{"formula": "CsGaS₂-mC16", "xc": "DFT (PBE)", "mass per unit volume [g cm⁻³]": 3.34, "E_hull (compound itself excluded from the hull) [meV atom⁻¹]": -62, "atomization energy per atom [eV/atom]": 3.44}
{"formula": "Ni₃Pt₃GeSi₂", "sg": "P6̄2m", "case": "no spin", "xc": "r2SCAN meta-GGA", "ΔEf [eV/atom]": -0.51}
{"formula": "thallium aluminum oxide TlAlO₂", "sg": "R32", "xc": "r2SCAN meta-GGA", "mass per unit volume [g cm⁻³]": 7.36, "E_hull (compound itself excluded from the hull) [meV atom⁻¹]": -13, "atomization energy per atom [eV/atom]": 5.17}
{"formula": "Li₄SiO₄", "sg": "I4₁/amd", "xc": "HSE06 hybrid DFT", "theoretical bandgap energy [eV]": 6.62}
{"formula": "CsMgSb", "sg": "P4/nmm", "xc": "r2SCAN meta-GGA", "incompressibility [GPa]": 19}
{"formula": "AlAsO₃", "sg": "R3̄", "xc": "r2SCAN+D4", "magnetization M [μ_B/atom]": 0.00}
{"formula": "YAlF6", "sg": "Fm-3m", "xc": "r2SCAN meta-GGA", "theoretical minimum direct band gap [eV]": 8.17}
{"formula": "BiCu2I5", "sg": "Cm", "xc": "r2SCAN+rVV10", "ΔEf [eV/atom]": -0.31}
{"formula": "strontium nickel oxide SrNi₃O₆", "sg": "P3̄1m", "xc": "r2SCAN+rVV10", "mass per unit volume [g cm⁻³]": 5.03, "E_hull (compound itself excluded from the hull) [meV atom⁻¹]": 37, "atomization energy per atom [eV/atom]": 4.91}
{"formula": "Th-Co-Cu compound ThCo₃Cu₂", "sg": "P6/mmm", "xc": "r2SCAN meta-GGA", "V/N [Å^3/atom]": 14.5}
{"formula": "CsRb2P", "sg": "Fm-3m", "xc": "r2SCAN+rVV10", "magnetization M [μ_B/atom]": 0.00}
{"formula": "mullite-type Bi₂Al₄O₉", "xc": "HSE06 hybrid DFT", "magnetization M [μ_B/atom]": 0.00}
{"formula": "ZrSiC₂", "sg": "P3m1", "xc": "r2SCAN meta-GGA", "ΔEf [eV/atom]": -0.32}
{"formula": "Rb2Mo3As3", "sg": "P-6m2", "xc": "r2SCAN+rVV10", "magnetization M [μ_B/atom]": 0.00}
{"formula": "rubidium tantalum sulfide Rb₃TaS₄", "sg": "I4̄3m", "xc": "HSE06 hybrid DFT", "theoretical bandgap energy [eV]": 3.57}
{"formula": "rubidium tin iodide RbSnI₃", "sg": "Pnma", "case": "species: I, start: crystal", "xc": "r2SCAN meta-GGA", "ΔE_rxn for decomposition yielding solid iodine [eV per I atom]": 0.82, "weight loss as iodine in the first decomposition step [%]": 32.5}